[r2SCAN, against HSE06's band edges] Ca3Mg2Sb2Te2 (space group R-3m, No. 166), H interstitial: donor level below the CBM = 1.01 eV, energy of the defect's acceptor level (E_VBM = 0) = 0.76 eV, deepest defect level measured from the nearest band edge = 0.76 eV
[r2SCAN+rVV10] Sr4Ca2Se3Cl6 (space group C2/m): atomic volume = 28.1 Å^3/atom
[r2SCAN+D4] GeS2 (space group P4_2/nmc, No. 137): calculated minimum direct energy gap = 1.77 eV
[r2SCAN+rVV10] F8Ge5O6 (space group C2/m, No. 12): atomic volume = 10.2 Å^3/atom
[our DFT code (LDA, rigid bands)] Br|Ge1Si1|H with 24×10¹² electrons per cm²: Stark shift ΔEg = 37 meV, VG = 1.24 V, capacitance-equivalent thickness (CET) = 1.39 nm
[r2SCAN meta-GGA] M'-DyO4Ta (remark: 4f moments left out): net magnetic moment μ = 0.00 μ_B/atom
[PET-MAD] NaTc3Rh3P4 (space group P-6m2), (10-10) surface: N2 dissociation TS energy from a machine-learning potential on structures it optimized = 1.83 eV, adsorption energy of intact N2 from a machine-learned potential, with geometries optimized by the same potential = -0.85 eV, machine-learned force field (MLFF) energy of side-by-side N2 dissociation products at MLFF-optimized geometries = 1.15 eV
[r2SCAN meta-GGA] delta-AlLiO2, H interstitial: binding energy of a single interstitial H atom = -3.90 eV, ΔV on adding one H atom = 20.1 Å³, change in total magnetic moment of the cell on adding one H atom = 1 Bohr magnetons
[VASP (RPBE)] (0001) facet of Os (90 °C, 10000 Pa): minimum exchange energy with the second layer = 0.00 eV, ΔE‡(O + H) = 1.48 eV, activation energy for OH + H = 0.95 eV, log10 t_clean (t_clean in seconds) = 6.52
[VASP (r2SCAN)] Si with 1×10¹⁵ cm⁻³ Ga at +0.4% strain: dopant ionisation energy = 42.0 meV, carrier freeze-out temperature = 79.0 K
[r2SCAN meta-GGA] DyThAsS2 (space group Pnma), no spin: volumetric mass density = 7.52 g/cm^3
[DFT (PBEsol)] AlSiSr (space group P6_3/mmc, No. 194): atomic volume = 24.1 Å^3/atom